Calculated properties

r²SCAN gives Zn₂Hg₂CdSe₅ in R3m an E_f of -0.56 eV atom⁻¹.
r²SCAN+D3(BJ) predicts that CaOF in C2/m has an E_f of -3.25 eV atom⁻¹.
rSCAN predicts that Mg₂Si₃O₈ in C2/m (remark: doubtful: it includes the strain energy of another functional's geometry) has an E_f of -2.99 eV atom⁻¹.
r²SCAN gives NbK₃Se₂Te₂ in Fmm2 an E_f of -1.15 eV atom⁻¹.